DFT results

With TASK on r2SCAN geometries, we obtain for P63mc 4H-SiC with 2.08% Sb occupancy of the C sublattice (1.0×10²¹ cm⁻³) (neutral dopants periodically arranged on hexagonal sites (4 Si neighbors, symmetry 3m), undoped lattice constants from r2SCAN, SOC omitted) (remark: the same calculation in HSE06 missed its lab check; another form is close in energy, and other methods may prefer it) a theoretical change in the band gap (undoped host with as many electrons in jellium) of -0.026 eV, an optical effective mass (undoped host with as many electrons in jellium) of 0.417 m_e and a unscreened plasma energy (undoped host with as many electrons in jellium) of 1.83 eV.
Calculations on Ga incorporated on the Mg sublattice in rock-salt magnesium oxide with DD-RSH-CAM yield a distance from the Ga atom to its nearest neighbour, O (charge +1) of 2.01 Å, a displacement of the Ga atom from the lattice site (charge +1) of 0.00 Å, a distance from the Ga atom to its nearest neighbour, O (charge -1) of 2.31 Å and a displacement of the Ga atom from the lattice site (charge -1) of 0.00 Å.